r²SCAN gives Li5PSe [P4/mmm, no. 123] (remark: doubtful) a harmonic average of the effective mass of holes over crystal directions of 0.478 mₑ.
r²SCAN gives Hf2Ti3Fe [R-3m, no. 166] a mean atomic volume of 17.2 Å3/atom.
r²SCAN predicts that V11Ni [Immm, no. 71] has a theoretical density of 6.615 g/cm^3, a mean nearest-neighbour distance of 2.509 Å, a cell length a of 4.283 Å, a unit-cell edge length b of 5.922 Å, a unit cell dimension c of 12.25 Å and an average distance from the Ni site to its 8 nearest neighbors of 2.577 Å.
GGA-PBEsol predicts that TiCoGe [P-62m, no. 189] has a near-Fermi-level density of states (DOS, window half-width ≈ 0.2 eV) of 0.814 states/eV per atom, a spin polarisation near the Fermi level of 5.99 %, a G_VRH of 88.79 GPa, a Young's modulus E in the Hill approximation of 230.3 GPa, an elastic stiffness coefficient c11 of 295.8 GPa and an elastic stiffness coefficient c12 of 117.7 GPa.
r²SCAN gives Mo2W5 [R-3m, no. 166] (in the Ta2W5 lattice) an elastic stiffness coefficient c33 of 418.7 GPa, an elastic stiffness coefficient c44 of 150.5 GPa, a Hill-averaged Poisson ratio of 0.281, a longitudinal acoustic velocity (polycrystalline average) of 5.268 km/s, a shear sound speed (polycrystalline) of 2.909 km/s and a Debye temperature (elastic) of 379.9 K.
HSE06 gives Na2SnBrI3 [I4mm, no. 107] (pressure: 6 GPa) a cell length a of 5.739 Å, a unit cell dimension c of 14.28 Å, a theoretical density of 4.417 g/cm^3, a mean nearest-neighbour distance of 2.726 Å, a shortest Sn–neighbor distance in the first coordination shell of 2.690 Å and a longest center-to-vertex distance in the Sn coordination polyhedron of 3.016 Å.
r²SCAN gives NbWTa2Te8 [Pmm2, no. 25] a near-Fermi-level density of states (DOS, window half-width ≈ 0.4 eV) of 0.555 states/eV per atom.
HSEsol predicts that Ir3Ni3Ge2Si2 [Cm] has a near-Fermi-level density of states (DOS, window half-width ≈ 0.2 eV) of 0.400 states/eV per atom.
MACE-MPA-0 (machine-learned potential) gives K3Au2Br5 [I4/mmm] (remark: without LO-TO splitting) a highest Γ-point phonon frequency of 194 cm⁻¹.
BEEF-vdW predicts that Pb2CdSnSe4 [R-3m, no. 166] has an effective mass of electrons of 0.14 mₑ.
PET-OMat-S (machine-learned potential) gives Cd8SeS3Te4 [C2, no. 5] (remark: without LO-TO splitting) a highest Γ-point phonon frequency of 248 cm⁻¹.
GFN1-xTB (tight binding) gives Ga4Al3InAs6P2 [Cm, no. 8] a mean atomic volume of 22.9 Å3/atom.